Computed values

crystal  space group  system  measured  method  result
InGa₄N₅  R-3m  (0001) in-plane biaxial strain of +0.5%  In0.20Ga0.80N (alloy, P63mc): band gap = 2.4 eV (film, 298 K, n-type, corrected for Fermi energy using interpolated electron mass, resonant Raman scattering)  HSEsol  computed direct gap Eg,dir 2.081 eV
strontium hafnate  Cmcm  -  SrHfO3 (cubic perovskite, Pm-3m): band gap = 6.1 eV  GGA-PBEsol  computed bandgap energy 3.83 eV
Ge2Sn  P3m1  -0.75% biaxial strain in the (0001) plane  -  GFN1-xTB (tight binding)  mean atomic volume 26.7 Å³/atom
hcp iron  -  applied [1-100]–[11-20] shear of +1.12%  -  DFT-LDA  mean nearest-neighbour distance 2.354 Å; shortest Fe nearest-neighbour distance 2.354 Å; distance from Fe to its farthest first-shell neighbor 2.418 Å
In4Te2SeS  P3m1  -  -  DFT-LDA  formation energy -0.40 eV atom⁻¹
Zr₄CAs₄  I4/mmm  (001) in-plane biaxial strain of -3.6%  -  GGA-PBE  mean atomic volume 25.8 Å³/atom
4H-SnS2  P63mc  -1.6% biaxial strain in the (0001) plane  unstrained SnS2 (CdI2 type (C6), P-3m1): smallest direct gap = 2.88 eV (direct transition, optical absorption)  HSE  computed direct gap Eg,dir 2.287 eV
AlScYN₃  Cm  -  -  r²SCAN  harmonic mean of the directional hole effective masses 0.439 m_0